* aqueous half-reaction [Sn(HPO4)(OH)4(H2O)]²⁻ + 2 H⁺ + 2 e⁻ ⇌ [Sn(HPO4)(OH)2]²⁻ + 3 H2O, ligand, in any protonation state: phosphate: DLPNO-CCSD(T)/CBS//B3LYP-D4 plus ωB97M-V/SMD solvation with no outer waters (remark: the same calculation in ωB97M-V/SMD missed its lab check; the method's mean absolute error on like measurements is 0.29 V) standard electrode potential vs SHE 0.16 V
* aqueous half-reaction [MoF(OH)3(H2O)2] + H⁺ + e⁻ ⇌ [MoF(OH)2(H2O)3]: ωB97M-V/SMD//B3LYP-D4 with 12 explicit outer waters (remark: the method's mean absolute error on like measurements is 0.19 V) standard electrode potential vs SHE 0.07 V
* the aqueous half-reaction [SeO3(OH)]⁻ + 2 H⁺ + 2 e⁻ ⇌ [SeO2(OH)]⁻ + H2O: PBE0-D3(BJ)/SMD//B3LYP-D4 with 12 explicit outer waters (remark: the method's mean absolute error on like measurements is 0.19 V) standard electrode potential vs SHE 0.87 V
* aqueous ([SnCl2(OH)3(H2O)]⁻ + 2 H⁺)/([SnCl2(OH)]⁻ + 3 H2O) half-cell (n = 2): PBE0-D3(BJ)/SMD//B3LYP-D4 with no outer waters (remark: the same calculation in ωB97M-V/SMD missed its lab check; the method's mean absolute error on like measurements is 0.38 V) standard electrode potential vs SHE 0.47 V
* aqueous half-reaction [CrO3F2]²⁻ + H2O + 3 H⁺ + 3 e⁻ ⇌ [CrF2(OH)3(H2O)]²⁻: LC-ωPBE-D3(BJ)/SMD//B3LYP-D4 with no outer waters (remark: the same calculation in ωB97M-V/SMD missed its lab check; the method's mean absolute error on like measurements is 0.44 V) standard electrode potential vs SHE 1.34 V
* aqueous half-reaction [MoO2(OH)2(H2O)] + H⁺ + e⁻ ⇌ [MoO(OH)3(H2O)]: ωB97M-V/SMD//B3LYP-D4 with no outer waters (remark: this method missed its lab check; the method's mean absolute error on like measurements is 0.49 V) standard electrode potential vs SHE 0.19 V
* aqueous half-reaction [CeF5(H2O)2]⁻ + e⁻ ⇌ [CeF5]²⁻ + 2 H2O: ωB97M-V/SMD//B3LYP-D4 with no outer waters and a literature proton hydration energy (remark: this method missed its lab check; the method's mean absolute error on like measurements is 0.49 V) standard electrode potential vs SHE 0.25 V
* aqueous half-reaction [VO3Cl]²⁻ + H2O + H⁺ + e⁻ ⇌ [VOCl(OH)3]²⁻: r²SCAN-D4/SMD//B3LYP-D4 with no outer waters (remark: the same calculation in ωB97M-V/SMD missed its lab check; the method's mean absolute error on like measurements is 0.26 V) standard electrode potential vs SHE -0.05 V
* aqueous half-reaction [MoF3(OH)(H2O)2] + H⁺ + e⁻ ⇌ [MoF3(H2O)3]: ωB97M-V/SMD//B3LYP-D4 with 12 explicit outer waters (remark: the method's mean absolute error on like measurements is 0.19 V) standard electrode potential vs SHE 0.37 V
* aqueous half-reaction [Cu(CH2N5)(H2O)5]⁺ + e⁻ ⇌ [Cu(CH2N5)(H2O)] + 4 H2O, ligand, in any protonation state: 5-aminotetrazolate: r²SCAN-D4/SMD//B3LYP-D4 with no outer waters and a literature proton hydration energy (remark: the same calculation in ωB97M-V/SMD missed its lab check; the method's mean absolute error on like measurements is 0.26 V) standard electrode potential vs SHE 0.42 V
* the aqueous half-reaction [Cu(C6H4O2)(H2O)2] + e⁻ ⇌ [Cu(C6H5O2)(OH)]⁻ + H2O, ligand, in any protonation state: catecholate: ωB97M-V/SMD//B3LYP-D4 with no outer waters and a literature proton hydration energy (remark: this method missed its lab check; the method's mean absolute error on like measurements is 0.49 V; a ligand is largely a radical, so the oxidation state is only formal) standard electrode potential vs SHE 0.37 V
* aqueous half-reaction [Cu(CH3O3S)(H2O)5]⁺ + e⁻ ⇌ [Cu(CH3O3S)(H2O)3] + 2 H2O, ligand, in any protonation state: methanesulfonate: ωB97M-V/C-PCM//B3LYP-D4 with no outer waters and a literature proton hydration energy (remark: the same calculation in ωB97M-V/SMD missed its lab check) standard electrode potential vs SHE 0.66 V
* aqueous half-reaction [Cu(C7H5O2)(H2O)5]⁺ + e⁻ ⇌ [Cu(C7H5O2)(H2O)] + 4 H2O, ligand, in any protonation state: benzoate: ωB97M-V/SMD//B3LYP-D4 with 12 explicit outer waters (remark: the method's mean absolute error on like measurements is 0.19 V) standard electrode potential vs SHE -0.08 V
* aqueous half-reaction [MoOCl2(H2O)3] + H⁺ + e⁻ ⇌ [MoCl2(OH)(H2O)3]: PBE0-D3(BJ)/SMD//B3LYP-D4 with 12 explicit outer waters (remark: the method's mean absolute error on like measurements is 0.19 V) standard electrode potential vs SHE 0.35 V
* aqueous half-reaction [CuO(H2O)4]⁺ + e⁻ ⇌ [Cu(OH)2(H2O)3]: ωB97M-V/SMD//B3LYP-D4 with no outer waters and a literature proton hydration energy (remark: this method missed its lab check; the method's mean absolute error on like measurements is 0.49 V) standard electrode potential vs SHE 1.98 V
* the aqueous half-reaction [Cu(OH)3(H2O)] + H2O + H⁺ + e⁻ ⇌ [Cu(OH)2(H2O)3]: r²SCAN-D4/SMD//B3LYP-D4 with 12 explicit outer waters (remark: the method's mean absolute error on like measurements is 0.30 V) standard electrode potential vs SHE 1.54 V